Computed values

With r²SCAN, we obtain for the PdPt₃Sn₄(101̄2) surface in #164 a surface energy of 1.18 J m⁻².